{"formula": "Cu2GaAlO4", "sg": "R-3m", "case": "temperature: 300", "xc": "Boltzmann equation in r2SCAN", "mean lattice thermal conductivity at 300 K by the Boltzmann equation in r2SCAN [W/(m K)]": 39.27, "lattice thermal conductivity in r2SCAN at 300 K in the worst direction [W/(m K)]": 27.1, "ratio of the best direction's lattice thermal conductivity to the worst's at 300 K by the Boltzmann equation in r2SCAN": 2.35, "mean width of the phonons, as a share of their frequency, at 300 K by the Boltzmann equation in r2SCAN [%]": 1.66, "share of the lattice thermal conductivity that is tunnelling between modes at 300 K by the Boltzmann equation in r2SCAN [%]": 0.78}
{"formula": "ZnAl2SiN4", "sg": "I-42m", "case": "temperature: 300, grain: 20", "xc": "Boltzmann equation in r2SCAN", "mean lattice thermal conductivity at 300 K by the Boltzmann equation in r2SCAN [W/(m K)]": 70.69, "lattice thermal conductivity in its worst direction at 300 K by the Boltzmann equation in r2SCAN [W/(m K)]": 69.83, "ratio of the best direction's lattice thermal conductivity to the worst's at 300 K by the Boltzmann equation in r2SCAN": 1.04, "mean width of the phonons, as a share of their frequency, at 300 K by the Boltzmann equation in r2SCAN [%]": 0.41, "share of the lattice thermal conductivity that is tunnelling between modes at 300 K by the Boltzmann equation in r2SCAN [%]": 0.24, "mean lattice thermal conductivity in r2SCAN at 300 K in grains of 20 nm [W/(m K)]": 11.3}
{"formula": "NaSnP", "sg": "P63mc", "case": "temperature: 300", "xc": "Boltzmann equation in r2SCAN+rVV10", "mean lattice thermal conductivity at 300 K by the Boltzmann equation in r2SCAN [W/(m K)]": 3.92, "lattice thermal conductivity in r2SCAN with dispersion forces at 300 K in the worst direction [W/(m K)]": 1.69, "ratio of the lattice thermal conductivity in r2SCAN with dispersion forces at 300 K in the best direction to that in the worst": 3, "mean width of the phonons, as a share of their frequency, in r2SCAN with dispersion forces at 300 K [%]": 2.9, "share of the lattice thermal conductivity that is tunnelling between modes at 300 K by the Boltzmann equation in r2SCAN [%]": 1.88}
{"formula": "CsAu3S2", "sg": "P-3m1", "case": "temperature: 300", "xc": "Boltzmann equation in r2SCAN", "mean lattice thermal conductivity at 300 K by the Boltzmann equation in r2SCAN [W/(m K)]": 0.39, "lattice thermal conductivity in its worst direction at 300 K by the Boltzmann equation in r2SCAN [W/(m K)]": 0.23, "ratio of the best direction's lattice thermal conductivity to the worst's at 300 K by the Boltzmann equation in r2SCAN": 2.04, "mean width of the phonons, as a share of their frequency, at 300 K by the Boltzmann equation in r2SCAN [%]": 5.24, "share of the lattice thermal conductivity that is tunnelling between modes at 300 K by the Boltzmann equation in r2SCAN [%]": 20.52}
{"formula": "LiLa2VO6", "sg": "C2", "case": "temperature: 300", "xc": "Boltzmann equation in r2SCAN", "mean lattice thermal conductivity at 300 K by the Boltzmann equation in r2SCAN [W/(m K)]": 4.81, "lattice thermal conductivity in r2SCAN at 300 K in the worst direction [W/(m K)]": 2.45, "ratio of the lattice thermal conductivity in r2SCAN at 300 K in the best direction to that in the worst": 2.5, "mean width of the phonons, as a share of their frequency, in r2SCAN at 300 K [%]": 2.2, "share of the lattice thermal conductivity that is tunnelling between modes at 300 K by the Boltzmann equation in r2SCAN [%]": 7.45}
{"formula": "ThMnSbN", "sg": "P4/nmm", "case": "temperature: 300", "xc": "Boltzmann equation in r2SCAN", "remark": "without scattering by spins", "mean lattice thermal conductivity at 300 K by the Boltzmann equation in r2SCAN [W/(m K)]": 7.92, "lattice thermal conductivity in r2SCAN at 300 K in the worst direction [W/(m K)]": 2.62, "ratio of the lattice thermal conductivity in r2SCAN at 300 K in the best direction to that in the worst": 4}
{"formula": "ZnAl2GeN4", "sg": "Pmn21", "case": "temperature: 300, grain: 20", "xc": "Boltzmann equation in r2SCAN", "mean lattice thermal conductivity at 300 K by the Boltzmann equation in r2SCAN [W/(m K)]": 70.55, "lattice thermal conductivity in its worst direction at 300 K by the Boltzmann equation in r2SCAN [W/(m K)]": 62.03, "ratio of the best direction's lattice thermal conductivity to the worst's at 300 K by the Boltzmann equation in r2SCAN": 1.21, "mean width of the phonons, as a share of their frequency, at 300 K by the Boltzmann equation in r2SCAN [%]": 0.44, "share of the lattice thermal conductivity that is tunnelling between modes at 300 K by the Boltzmann equation in r2SCAN [%]": 0.22, "mean lattice thermal conductivity in r2SCAN at 300 K in grains of 20 nm [W/(m K)]": 7.3}
{"formula": "CeHfSbO6", "sg": "P-31c", "case": "temperature: 300", "xc": "Boltzmann equation in r2SCAN", "remark": "without scattering by spins", "mean lattice thermal conductivity at 300 K by the Boltzmann equation in r2SCAN [W/(m K)]": 6.64, "lattice thermal conductivity in r2SCAN at 300 K in the worst direction [W/(m K)]": 4.90, "ratio of the best direction's lattice thermal conductivity to the worst's at 300 K by the Boltzmann equation in r2SCAN": 1.51}
{"formula": "Ca3Zn3Sb4", "sg": "I-43d", "case": "temperature: 300", "xc": "Boltzmann equation in r2SCAN", "mean lattice thermal conductivity at 300 K by the Boltzmann equation in r2SCAN [W/(m K)]": 0.79, "lattice thermal conductivity in its worst direction at 300 K by the Boltzmann equation in r2SCAN [W/(m K)]": 0.79, "ratio of the best direction's lattice thermal conductivity to the worst's at 300 K by the Boltzmann equation in r2SCAN": 1.00, "mean width of the phonons, as a share of their frequency, at 300 K by the Boltzmann equation in r2SCAN [%]": 3.80, "share of the lattice thermal conductivity that is tunnelling between modes at 300 K by the Boltzmann equation in r2SCAN [%]": 34.78}
{"formula": "SrCaYInTe4", "sg": "P2/m", "case": "temperature: 300", "xc": "Boltzmann equation in r2SCAN", "mean lattice thermal conductivity at 300 K by the Boltzmann equation in r2SCAN [W/(m K)]": 1.85, "lattice thermal conductivity in its worst direction at 300 K by the Boltzmann equation in r2SCAN [W/(m K)]": 1.64, "ratio of the best direction's lattice thermal conductivity to the worst's at 300 K by the Boltzmann equation in r2SCAN": 1.24, "mean width of the phonons, as a share of their frequency, in r2SCAN at 300 K [%]": 2.2, "share of the lattice thermal conductivity that is tunnelling between modes at 300 K by the Boltzmann equation in r2SCAN [%]": 7.15}
{"formula": "Cu6HfTaTe7I", "sg": "R3m", "case": "temperature: 300", "xc": "Boltzmann equation in r2SCAN", "mean lattice thermal conductivity at 300 K by the Boltzmann equation in r2SCAN [W/(m K)]": 0.75, "lattice thermal conductivity in its worst direction at 300 K by the Boltzmann equation in r2SCAN [W/(m K)]": 0.64, "ratio of the best direction's lattice thermal conductivity to the worst's at 300 K by the Boltzmann equation in r2SCAN": 1.53, "mean width of the phonons, as a share of their frequency, at 300 K by the Boltzmann equation in r2SCAN [%]": 5.99, "share of the lattice thermal conductivity that is tunnelling between modes at 300 K by the Boltzmann equation in r2SCAN [%]": 13.22}
{"formula": "NbRe5Te8", "sg": "P1", "case": "temperature: 300", "xc": "Boltzmann equation in r2SCAN+rVV10", "mean lattice thermal conductivity at 300 K by the Boltzmann equation in r2SCAN [W/(m K)]": 6.07, "lattice thermal conductivity in its worst direction at 300 K by the Boltzmann equation in r2SCAN [W/(m K)]": 5.66, "ratio of the best direction's lattice thermal conductivity to the worst's at 300 K by the Boltzmann equation in r2SCAN": 1.13, "mean width of the phonons, as a share of their frequency, at 300 K by the Boltzmann equation in r2SCAN [%]": 0.57, "share of the lattice thermal conductivity that is tunnelling between modes at 300 K by the Boltzmann equation in r2SCAN [%]": 0.73}
{"formula": "InP2N4", "sg": "P-62m", "case": "temperature: 300", "xc": "Boltzmann equation in r2SCAN", "mean lattice thermal conductivity at 300 K by the Boltzmann equation in r2SCAN [W/(m K)]": 27.53, "lattice thermal conductivity in r2SCAN at 300 K in the worst direction [W/(m K)]": 13.94, "ratio of the lattice thermal conductivity in r2SCAN at 300 K in the best direction to that in the worst": 2.5, "mean width of the phonons, as a share of their frequency, in r2SCAN at 300 K [%]": 0.6, "share of the lattice thermal conductivity that is tunnelling between modes at 300 K by the Boltzmann equation in r2SCAN [%]": 0.59}
{"formula": "wakefieldite (YVO4)", "case": "temperature: 300", "xc": "Boltzmann equation in r2SCAN", "mean lattice thermal conductivity at 300 K by the Boltzmann equation in r2SCAN [W/(m K)]": 9.25, "lattice thermal conductivity in its worst direction at 300 K by the Boltzmann equation in r2SCAN [W/(m K)]": 8.14, "ratio of the best direction's lattice thermal conductivity to the worst's at 300 K by the Boltzmann equation in r2SCAN": 1.41, "mean width of the phonons, as a share of their frequency, at 300 K by the Boltzmann equation in r2SCAN [%]": 1.90, "share of the lattice thermal conductivity that is tunnelling between modes at 300 K by the Boltzmann equation in r2SCAN [%]": 4.90, "experiment": "thermal conductivity 7 W/(m K) (single crystal, along a, undoped, approximate literature average)"}
{"formula": "Th3P4-type Th3As4", "case": "temperature: 300", "xc": "Boltzmann equation in r2SCAN", "mean lattice thermal conductivity at 300 K by the Boltzmann equation in r2SCAN [W/(m K)]": 3.30, "lattice thermal conductivity in its worst direction at 300 K by the Boltzmann equation in r2SCAN [W/(m K)]": 3.30, "ratio of the best direction's lattice thermal conductivity to the worst's at 300 K by the Boltzmann equation in r2SCAN": 1.00, "mean width of the phonons, as a share of their frequency, at 300 K by the Boltzmann equation in r2SCAN [%]": 0.72, "share of the lattice thermal conductivity that is tunnelling between modes at 300 K by the Boltzmann equation in r2SCAN [%]": 3.83, "experiment": "thermal conductivity 5.44 W/(m K)"}
{"formula": "CsRb2InAs2", "sg": "Ibam", "case": "temperature: 300", "xc": "Boltzmann equation in r2SCAN+rVV10", "mean lattice thermal conductivity at 300 K by the Boltzmann equation in r2SCAN [W/(m K)]": 0.49, "lattice thermal conductivity in its worst direction at 300 K by the Boltzmann equation in r2SCAN [W/(m K)]": 0.37, "ratio of the best direction's lattice thermal conductivity to the worst's at 300 K by the Boltzmann equation in r2SCAN": 1.73, "mean width of the phonons, as a share of their frequency, in r2SCAN with dispersion forces at 300 K [%]": 5.1, "share of the lattice thermal conductivity that is tunnelling between modes in r2SCAN with dispersion forces at 300 K [%]": 23}